Q: What does r2SCAN give for antifluorite magnesium stannide(111) (7.8 Å thick layer)?
A: The surface energy σ is 0.51 J m-2.

Q: What does PET-OMAD-S (machine-learned potential) give for the (11-20) surface of WC-type MoN in P-6m2 (8.5 Å film)?
A: The surface energy σ is 2.06 J m-2.

Q: What does PBE+D3 give for β-germanium nitride(0001) in No. 176 (7.7 Å thick layer) (remark: doubtful: it includes the strain energy of another functional's geometry)?
A: The surface energy σ is 2.14 J m-2.

Q: What does PET-OMAD-S (machine-learned potential) give for Hf₂ZrC₃(10-10) in No. 164 (5.7 Å thick layer)?
A: The surface energy σ is 3.82 J m-2.

Q: What does PBEsol give for the (110) surface plane of lithium hydride (LiH) in No. 225 (9.9 Å thick layer)?
A: The surface energy σ is 0.80 J m-2.

Q: What does revPBE give for the (010) surface of CaHfSi2 in Amm2 (10.0 Å film) (remark: doubtful: it includes the strain energy of another functional's geometry)?
A: The surface energy σ is 1.35 J m-2.

Q: What does PBE give for Co₂Cu(100) in No. 12 (9.0 Å thick layer)?
A: The surface energy σ is 1.95 J m-2.

Task: estimate the PBEsol result for the (11-20) surface of Sc4CdPb in P-6m2 (7.5 Å film).
Answer: surface energy σ 1.18 J m-2

Task: estimate the PET-OMAD-S (machine-learned potential) result for monoclinic aluminum niobate(100) (17.4 Å thick layer).
Answer: surface energy σ 1.49 J m-2

Task: estimate the PBE result for the (110) surface plane of potassium fluoride (KF) in No. 225 (11.3 Å thick layer) (remark: doubtful: it includes the strain energy of another functional's geometry).
Answer: surface energy σ 0.39 J m-2

Q: What does MACE-MPA-0 (machine-learned potential) give for bcc iron(111) (7.2 Å thick layer)?
A: The surface energy σ is 2.73 J m-2.
When Fe (bcc, Im-3m) is measured, the mean surface energy is 2.1 J/m².

Task: estimate the Stillinger-Weber (force field) result for Hg₂ZnTe₃(010) in No. 44 (20.6 Å thick layer).
Answer: surface energy σ 0.44 J m-2

Q: What does PBE give for CuNbO₃(11-20) in No. 167 (5.1 Å thick layer) (remark: doubtful: it includes the strain energy of another functional's geometry)?
A: The surface energy σ is 0.56 J m-2.

Q: What does AM05 give for TiVO₄(010) in No. 65 (9.8 Å thick layer) (remark: doubtful: it includes the strain energy of another functional's geometry)?
A: The surface energy σ is 0.53 J m-2.

Task: estimate the PET-OMAD-S (machine-learned potential) result for the (100) surface of β-Ga2O3 in C2/m (6.1 Å film).
Answer: surface energy σ 0.52 J m-2

Q: What does WC give for RhAl₃(111) in No. 221 (4.4 Å thick layer) (remark: doubtful: it includes the strain energy of another functional's geometry)?
A: The surface energy σ is 0.98 J m-2.